formula	space group	system	theory	remark	isotropic ⁷⁵As hyperfine coupling a [MHz]	axial ⁷⁵As hyperfine coupling b (A∥ = a + 2b) [MHz]
zinc-blende GaAs	F-43m	As on Ga's site next to Te on As's site, charge 0, spin 1/2, about C3v symmetry, nucleus: As with 4 Ga at 2.44 to 2.45 Å, 5.53 Å from the atom with the most spin, mean of 3 alike	r2SCAN on HSE06 geometries	the isotropic part lacks core polarization; in a test radical the isotropic part was over 25% off the all-electron value	52.9	3.83